{"formula": "cyclo[CCCH2CH2CHCHCH2CH2]* + O* → cyclo[CCCH2CH2CHCHCH2CH]* + OH* on Ru(0001)", "xc": "RPBE//rev-vdW-DF2", "transition-state energy relative to the separately adsorbed reactants [eV]": 1.57}
{"formula": "reaction Mo((CH3)3CN)2Cl2* + Si* → Mo((CH3)3CN)2Cl* + SiCl* on Mo(110)", "xc": "optB88-vdW//rev-vdW-DF2", "remark": "the same calculation in rev-vdW-DF2 missed its lab check", "transition-state energy relative to the separately adsorbed reactants [eV]": 1.19}